- Al5Co2Ta (I4/mmm), neutral V(Ta), 40 atoms per supercell: DFT (r2SCAN) mean radial shift ⟨Δr⟩ of the defect's first neighbours (negative if inward) -0.015 Å, largest displacement magnitude among host-lattice atoms 0.051 Å
- Al11LaPd (P-1), neutral V(Al) (next to 9 Al, 2 La and 1 Pd), 26 atoms per supercell: DFT (r2SCAN) mean radial shift ⟨Δr⟩ of the defect's first neighbours (negative if inward) -0.034 Å, largest displacement magnitude among host-lattice atoms 0.173 Å
- ReOCl4 (I4), neutral Cl vacancy, 30-atom cell: r2SCAN+rVV10 mean radial shift ⟨Δr⟩ of the defect's first neighbours (negative if inward) 0.229 Å, largest displacement magnitude among host-lattice atoms 0.238 Å
- Se5TeZn6 (P31m), neutral V(Zn) (site 2 of 3), 36 atoms per supercell: DFT (r2SCAN) mean radial shift ⟨Δr⟩ of the defect's first neighbours (negative if inward) -0.065 Å, largest displacement magnitude among host-lattice atoms 0.120 Å
- NOTi6 (R-3), neutral V(N), 32 atoms per supercell: DFT (r2SCAN) mean radial shift ⟨Δr⟩ of the defect's first neighbours (negative if inward) 0.006 Å, largest displacement magnitude among host-lattice atoms 0.061 Å
- TiCo2Al3 (P4/mmm), neutral Ti-on-Al antisite (8-fold site), 24-atom cell: DFT (r2SCAN) mean radial shift ⟨Δr⟩ of the defect's first neighbours (negative if inward) 0.011 Å, largest displacement magnitude among host-lattice atoms 0.027 Å
- Zr2Ti2VC5 (R-3m), neutral V-on-Ti antisite, 40-atom cell: DFT (r2SCAN) mean radial shift ⟨Δr⟩ of the defect's first neighbours (negative if inward) -0.034 Å, largest displacement magnitude among host-lattice atoms 0.034 Å
- MgRh6W (P4/mmm), neutral W(Rh) (site 1 of 2), 32 atoms per supercell: DFT (r2SCAN) mean radial shift ⟨Δr⟩ of the defect's first neighbours (negative if inward) 0.009 Å, largest displacement magnitude among host-lattice atoms 0.124 Å
- Ga3RuSr2 (P6_3/mmc), neutral V(Ru), 36 atoms per supercell: DFT (r2SCAN) mean radial shift ⟨Δr⟩ of the defect's first neighbours (negative if inward) 0.104 Å, largest displacement magnitude among host-lattice atoms 0.117 Å
- Ni9PdPt2 (P4/mmm), neutral V(Ni) (site 4 of 4), 48 atoms per supercell: DFT (r2SCAN) mean radial shift ⟨Δr⟩ of the defect's first neighbours (negative if inward) -0.019 Å, largest displacement magnitude among host-lattice atoms 0.083 Å
- Al3As4Ga2P (R3m), neutral V(As) (site 4 of 4), 70 atoms per supercell: hybrid DFT (HSE06) mean radial shift ⟨Δr⟩ of the defect's first neighbours (negative if inward) -0.247 Å, largest displacement magnitude among host-lattice atoms 0.287 Å
- AlAs4In6Sb3 (R3m), neutral V(In) (site 1 of 6), 42 atoms per supercell: DFT (r2SCAN) mean radial shift ⟨Δr⟩ of the defect's first neighbours (negative if inward) -0.472 Å, largest displacement magnitude among host-lattice atoms 0.559 Å
- CoNiPt2 (Pmm2), neutral V(Pt) (next to 4 Co, 2 Ni and 6 Pt), 32 atoms per supercell: DFT (r2SCAN) mean radial shift ⟨Δr⟩ of the defect's first neighbours (negative if inward) -0.056 Å, largest displacement magnitude among host-lattice atoms 0.130 Å
- Au2Cu2Sn (I4mm), neutral Cu-on-Au antisite (10-fold site), 25-atom cell: DFT (r2SCAN) mean radial shift ⟨Δr⟩ of the defect's first neighbours (negative if inward) -0.086 Å, largest displacement magnitude among host-lattice atoms 0.127 Å
- ordered Hf0.5Zr0.5 (P-6m2), neutral Zr(Hf), (0001)-oriented, in-plane biaxial strain of +3%, supercell size 36 atoms: DFT-PBEsol mean radial shift ⟨Δr⟩ of the defect's first neighbours (negative if inward) 0.010 Å, largest displacement magnitude among host-lattice atoms 0.012 Å
- Ag7Al3 (P1), neutral V(Al) (site 3 of 3), 30 atoms per supercell: DFT (r2SCAN) mean radial shift ⟨Δr⟩ of the defect's first neighbours (negative if inward) -0.021 Å, largest displacement magnitude among host-lattice atoms 0.084 Å